Calculations on melt-quenched amorphous In0.62Sn0.38O1.69 with r2SCAN+rVV10 (remark: a learned potential made the glass) yield a material density of 6.795 g cm⁻³, a Young's modulus E of 122.098 GPa, a cation coordination number (mean) of 5.739, a mean bond length of 2.124 angstrom and a ΔEf of -1.780 eV per atom.

Calculations on melt-quenched amorphous SiO2-La2O3-MgO (26.3 mol% MgO and 14.3 mol% La2O3, balance SiO2) with r2SCAN+rVV10 (remark: a learned potential made the glass) yield a material density of 3.78 g cm⁻³.